Calculated properties

P63/mmc Li3As(0001) on Fm-3m GeTe(111) by r2SCAN+rVV10 -> work of separation 0.713 J m-2, smallest cross-interface atomic separation 2.51 Å, potential step due to the interface dipole -1.70 eV
interface between VSi and amorphous Al2O3 by DFT (r2SCAN) (remark: a learned potential made the glass; this method failed a lab check: effective work function on HfO₂) -> effective workfunction Φ_eff 4.23 eV
CuScS2(11-20) [P3m1] on top of BAs(111)B [F-43m] by r2SCAN+rVV10 with HSE06 band edges -> E_v(film) - E_v(substrate) -0.465 eV, E_c(film) - E_c(substrate) -0.371 eV
SnO2(110) [P4_2/mnm] on top of Ca2SnO4(101) [Pbam] by r2SCAN+rVV10 with HSE06 band edges -> E_v(film) - E_v(substrate) -1.60 eV, E_c(film) - E_c(substrate) -3.22 eV